polar orthorhombic (Pca21) ZrO2 with Gd on 12.5% of the cation sites and F on 6.25% of the anion sites, stress-free, one quasi-random Zr28Gd4O60F4 cell / HSE06 (remark: not checked against measurements) / mean optical dielectric constant 4.47
zinc-blende SiGe (F-43m), Ni on Si's site, an ordered alloy, net spin 1 μB at charge -1 and 2 μB at charge -2 / DD-r2SCAN (remark: the spin is unsure; such values missed their lab check) / full width at half maximum of the emission band at 0 K for electron capture at charge -1 0.09 eV
clean (100)-oriented TiN surface, bis(cyclopentadienyl)ruthenium adsorbed on a full inhibitor layer of butylphosphonic acid (bound by BuPO3H2 → PC4H10O3* + ½ H2; 5.6 per nm²), less one molecule per cell,, 1.78 nm² surface unit cell / transition-state theory on optB88-vdW//r2SCAN+rVV10 (remark: not checked against measurements; with estimated vibrations) / activation energy for molecular desorption from the Arrhenius equation at 250 °C 0.72 eV / decadic logarithm of the molecular desorption rate constant in s⁻¹ at 150 °C 7.7 / decadic logarithm of the molecular desorption rate constant in s⁻¹ at 250 °C 9.3 / decadic logarithm of the molecular desorption rate constant in s⁻¹ at 350 °C 10.4
bare Cu(111), reaction Ru(tmm)(CO)3 → Ru(tmm)(CO)2* + CO* (Ru(tmm)(CO)3 = tricarbonyl(trimethylenemethane)ruthenium) at a full inhibitor layer of benzenethiol (bound by PhSH → C6H5S* + ½ H2; 5.4 per nm²), less one molecule per cell,, 1.48 nm² cell, gas at 10 Pa / transition-state theory on rev-vdW-DF2//r2SCAN+rVV10 (remark: not checked against measurements; a higher saddle may lie on the way; a lower path may exist; the inhibitors move aside, over an unknown barrier; with estimated vibrations) / lg(k/s⁻¹) for the reaction starting from the adsorbed state, 250 °C -24.7
gaseous TaHF, name: fluorohydridotantalum / ωB97M-V//ωB97X-D3(BJ) (remark: the doublet is spin-contaminated, so the true gap may differ much; a ground state's spin is unsure) / doublet-state electronic energy with respect to the quartet state 0.06 eV
amorphous InGaZnO4 of low density (4.75 g/cm³), O atom (neighbours Ga at 1.80 Å (which has 3 O), Ga at 1.86 Å (4 O), Zn at 2.01 Å (4 O); 2.18 Å from the defect) at an O vacancy (charge +2; the missing O was bonded to 1 In, 1 Ga and 1 Zn; nearest metals Zn at 1.9 Å, In at 2.2 Å, Ga at 2.5 Å, Ga at 3.2 Å and Ga at 3.3 Å) / r2SCAN ΔSCF (remark: not checked against measurements; a learned potential made the glass; without the cell's charged background, about 0.2 eV higher per unit of positive charge) / E$_B$(O 1s) − ⟨E$_B$(O 1s, defect-free film)⟩ 1.04 eV
alpha-germanium, hydrogen interstitial, lowest formation energy configuration for each q / r2SCAN / relaxation volume ΔV$_{rel}$ of the -1 charge state, Fermi energy at the valence band edge 4.5 Å³ / V$_{rel}$ (q = -1, E$_F$ = CBM) -2.9 Å³ / gradient of formation energy against tensile biaxial strain, (001) plane, charge -1, p-type limit (E$_F$ at VBM) -26 meV/% / minimum ∂E$_{form}$/∂ε over orientations, uniaxial tension along [110] with lateral relaxation, charge state -1, Fermi level at E$_v$ -14 meV/% / maximum strain derivative of the defect formation energy over orientations, uniaxial tension along [110], charge state -1, Fermi level at the VBM -12 meV/%
amorphous indium-zinc oxide (1:3 In:Zn), In atom (bonded to 6 O; 2.60 Å from the defect) at interstitial H (charge -1; as a hydroxyl; nearest metals Zn at 2.2 Å, Zn at 2.4 Å, Zn at 2.4 Å, In at 2.6 Å and Zn at 2.7 Å) / r2SCAN (remark: such values missed their lab check, which had only other elements; a learned potential made the glass; it may ionize in a larger cell; metals trap two of the electrons, and in HSE06 such forms are almost never as stable as charge +1; includes a lasting rearrangement of the glass; the sign means little, as η is near 1) / ¹¹⁵In quadrupolar coupling constant C_Q 210 MHz / asymmetry parameter η of the electric field gradient tensor 0.93
gaseous C2H3Cl, name: chloroethylene / CCSD(T)//ωB97X-D3(BJ) (remark: not checked against measurements; not a one-electron transition, so may not be a spectrum's first strong band; the ion is at best metastable) / E(neutral) − E(anion) at the optimised anion geometry (weakly bound fragments) 3.86 eV
MoO(NH$_2$)Cl$_2$ adsorbed on the Mo/N-terminated (001) surface of β-Mo$_2$N / optB88-vdW//rev-vdW-DF2 (remark: the same calculation in rev-vdW-DF2 missed its lab check) / E$_{form}$ (ref. Mo(s), HCl(g), NH$_3$(g), H$_2$O(g), H$_2$(g)) -6.12 eV
electron-impact cracking of TaF$_5$(PH$_3$) gas to TaF$_5$⁺ + PH$_3$ + 2e⁻ / ωB97M-V//ωB97X-D3(BJ) (remark: not checked against measurements) / thermodynamic energy threshold E$_{thr}$ at 0 K 13.92 eV
*HCN → *CH + *N on CoSi$_2$(111) (Si-terminated) / harmonic transition-state theory on RPBE//rev-vdW-DF2 / log₁₀ of the forward rate constant k$_f$ (s⁻¹) at 200 °C -7.5 / log₁₀ of the forward rate constant k$_f$ (s⁻¹) at 300 °C -3.9 / log₁₀ of the forward rate constant k$_f$ (s⁻¹) at 400 °C -1.3 / log10 of the reactive uptake coefficient per gas-surface collision at T = 300 °C -15.3
reaction Mo(N(CH3)2)2* + O* → Mo(CH3NCH2)(N(CH3)2)* + OH* on Mo(110) / RPBE//rev-vdW-DF2 / transition-state energy relative to the separately adsorbed reactants 1.73 eV
wurtzite AlN (P63mc), Sc on Al's site next to interstitial H, charge -1, Cs symmetry, local vibrational mode: the 2nd highest of 3 / r2SCAN / harmonic wavenumber 1548 cm⁻¹ / harmonic frequency with the defect's H replaced by D 1116 cm⁻¹
gas-phase dissociation SiH2(tBu) → SiH2 + tBu / PBE0-D3(BJ)//ωB97X-D3(BJ) (remark: not checked against measurements) / BDE(0 K) 2.42 eV
*AlClI → *AlCl + *I on Al$_3$Ti(110) (Al-terminated) / RPBE//rev-vdW-DF2 (remark: this method puts whole depositions too far uphill) / energy change of the surface reaction, each species adsorbed on its own 0.16 eV
chlorine-terminated Si(001)-2×1 surface, in-plane strain +1.5% (positive = tensile), reaction H2(g) + Cl* → H* + HCl(g) (exchange with a surface group; the two bonds swap partners) at a surface Si atom, surface cell area 2.44 nm² / transition-state theory on r2SCAN+rVV10 (remark: not checked against measurements) / log10 of the number of barrier crossings per second per free site from the gas at 1 Torr, 400 °C -10.2 / log10 of the number of barrier crossings per second per free site from the gas at 1 Torr, 600 °C -6.9 / log10 of the number of barrier crossings per second per free site from the gas at 1 Torr, 800 °C -4.8 / log10 of the number of barrier crossings per second per free site from the gas at 1 Torr, 1000 °C -3.3
MoOCl$_2$···SiH$_3$Cl product complex formed by gas-phase abstraction from MoOCl$_3$ by SiH$_3$, spin multiplicity 3 / PBE0-D3(BJ)//ωB97X-D3(BJ) (remark: not checked against measurements) / H − H(separated reactants) at 298 K -148.6 kJ mol⁻¹
amorphous SiO$_2$ with 4.1×10¹⁴ OH/cm², reaction [C4H9O3P]H* + HfCl4 → [C4H9O3P]HfCl3* + HCl at a full inhibitor layer of butylphosphonic acid (bound by BuPO3H2 + OH* → PC4H10O3* + H2O; 3.4 per nm²), 1.45 nm² surface unit cell / HSE06-D3(BJ)//r2SCAN+rVV10 (remark: not checked against measurements; a chelated product may be lower; one patch of a glass that a learned potential made; the separated products may be too high; the slab has a lower form) / net reaction energy with reactants and products at infinite separation -0.89 eV
an O vacancy with added S near the interface of amorphous HfO2 on amorphous InGa3Zn2O8, 0.2 Å into the amorphous HfO2 from interface 1 / r2SCAN (remark: one site in one model; a metastable level in HSE06; the glass itself may hold the carrier; includes a wider rearrangement of the stack; the same calculation in HSE06 missed its lab check) / ε(+1/0) − E$_{VBM}$, a-InGa$_3$Zn$_2$O$_8$ 1.09 eV
a free-standing (112) film of 8 cation layers cut from tetragonal (P42/nmc) ZrO2, indexed on a 3.6 × 3.6 × 5.2 Å cell, at +1.5% biaxial strain, bare / HSE06 on r2SCAN+rVV10 geometries (remark: not checked against measurements; it may have no barrier to the lower form; only metastable; the k-mesh can miss a band edge) / electron affinity E$_{vac}$ − E$_C$ (bulk E$_C$, avg. of both faces) 2.15 eV
amorphous indium-gallium oxide (1:1 In:Ga), O atom (bonded to 1 In and 2 Ga; 2.87 Å from the defect) at an O vacancy holding two H (charge 0; as two H on metals; the missing O was bonded to 2 In and 1 Ga; nearest metals Ga at 1.9 Å, In at 2.1 Å, In at 2.2 Å, Ga at 3.6 Å and In at 3.7 Å) / r2SCAN (remark: such values missed their lab check; a learned potential made the glass) / ¹⁷O quadrupolar coupling constant C_Q 5.59 MHz / asymmetry parameter η of the electric field gradient tensor 0.22
the aqueous equilibrium [Cr(C3H4N2)(H2O)5]³⁺ ⇌ [Cr(C3H4N2)(OH)(H2O)4]²⁺ + H⁺, ligand, in any protonation state: pyrazole / r2SCAN-D4/SMD//B3LYP-D4 with 12 explicit outer waters (remark: the same calculation in ωB97M-V/SMD missed its lab check; the method's mean absolute error on like measurements is 2.6 log units) / acid dissociation exponent at 25 °C 0.2
gaseous Co(O2CH)2, name: bis(formato)cobalt / ωB97M-V without VV10//ωB97X-D3(BJ) / total dipole moment 0.01 D
gaseous Ru(C4H6), name: (butadiene)ruthenium / ωB97X-D3(BJ) / zero-point vibrational energy 2.394 eV
a free-standing (001) film of 6 cation layers cut from polar orthorhombic (Pca21) ZrO2, polar axis c, 1×2 cell, with 2 × (OH⁻ added on the positive face and H⁺ added on the negative face), doped with 2 Al for Zr and 1 O vacancy per 53 Å² cell, dopants in the outermost cation layer at the polarization's positive face / one-shot HSE06 on r2SCAN+rVV10 orbitals and geometries (remark: not checked against measurements; includes a lasting rearrangement of the host) / solution energy E$_{sol}$ with respect to α-alumina and monoclinic ZrO$_2$ 0.213 eV per Al
gaseous HfCl3(NHMe)⁻, doublet, anion of: trichloro(methylamido)hafnium / ωB97X-D3(BJ) / Hirshfeld spin population on the methylamido ligand 0.04
α-aluminium oxide (R$\bar{3}$c, No. 167), defect pair of a chlorine-on-oxygen substitution and a missing aluminum atom, charge +1, spin 1/2, about C1 symmetry, nucleus: Al with 6 O at 1.80 to 1.98 Å, 1.92 Å from the atom with the most spin / HSE06 (remark: the ground state is unsure; the isotropic part lacks core polarization) / a$_{iso}$(²⁷Al) -14.2 MHz / axial part b of the aluminum-27 hyperfine interaction (A∥ = A$_{iso}$ + 2b) 0.81 MHz
monoclinic hafnium dioxide (P2$_1$/c, No. 14), fluorine-on-oxygen substitution, O site with CN = 3, q = -1, defect conc. 1E20/cm3, excl. free-carrier scattering, direction-averaged / PBEsol (partly with r2SCAN force constants) + T-matrix and Boltzmann transport (remark: the same calculation in r2SCAN missed its lab check on dopants that give free carriers; the defect's scattering is probably a little low; the change in the bonds probably reaches beyond the atoms calculated; the host's anharmonic force constants fit less well than usual; sensitive to a small gap between the defect's levels) / κ$_L$ (300 K, defect IFC perturbation only) 11.1 W m-1 K-1
*SiBrI$_2$ → *SiI$_2$ + *Br on TaSi$_2$(10$\bar{1}$2) (Si-terminated) / RPBE//rev-vdW-DF2 (remark: not checked against measurements) / energy change of the surface reaction, each species adsorbed on its own -0.22 eV
CH$_3$I on Si-terminated tetragonal MoSi$_2$(112) / RPBE//rev-vdW-DF2 (remark: the same calculation in rev-vdW-DF2 missed its lab check) / adsorption energy E$_{ads}$ (negative = bound) -0.02 eV / E$_{form}$ (ref. CH$_4$(g), HI(g), H$_2$(g)) 0.72 eV
a-InGaZnO (In:Ga:Zn = 10:1:1), random O atom, pristine / r2SCAN with half a core hole (remark: such values missed their lab check; a learned potential made the glass) / mean O K-edge onset energy of the 5 sites coordinated by 3 In and 1 Ga (at a cross section of 0.25 Mb, 1 eV broadening, aligned to the experimental ZnO peak) 531.83 eV / mean O K-edge onset energy of the 4 sites coordinated by 3 In and 1 Zn (at a cross section of 0.25 Mb, 1 eV broadening, aligned to the experimental ZnO peak) 531.47 eV / O K-edge XAS leading-edge position at a cross section of 0.25 Mb, averaged across the 8 absorbing atoms each bonded to 4 In, with 1 eV broadening and energies calibrated to the measured ZnO peak 531.27 eV / O K-edge XAS centroid (528–548 eV, 1 eV broadening, calibrated to the measured ZnO peak, averaged over 32 sites) 538.44 eV / min E$_{centroid}$ across 32 sites for O K-edge XAS (528–548 eV, 1 eV broadening, calibrated on the measured ZnO peak) 537.79 eV / O K-edge XANES centroid energy (max. of 32 sites, range 528–548 eV, broadening 1 eV, calibrated to the expt. ZnO peak) 539.04 eV